PBEsol gives trigonal MgZn<sub>5</sub>Se<sub>4</sub>Te<sub>2</sub> (P31m, trigonal) an elastic Debye temperature θ<sub>D</sub> of 243.2 K.
PBEsol gives tetragonal K<sub>2</sub>Li<sub>2</sub>SeTe (P4mm, tetragonal) an elastic Debye temperature θ<sub>D</sub> of 238.2 K.
HSE12s predicts that AcLaTl2Se4 (P2/m) has an elastic Debye temperature θ<sub>D</sub> of 175.5 K.
PET-MAD-S 1.6 (machine-learned potential) predicts that Ba2CaSnS4 (P2/m) has an elastic Debye temperature θ<sub>D</sub> of 292.1 K.